DFT results

InMe3 adsorbed on Ge(100)-(2×1), with one Cl on each dimer atom, coverage 0.78 per nm², intact by r²SCAN+rVV10 (remark: at best metastable, as a reacted form is lower in r2SCAN+rVV10) → shortest bond from adsorbate In to surface Cl 3.06 Å, largest change in In-C bond length on adsorption 0.012 Å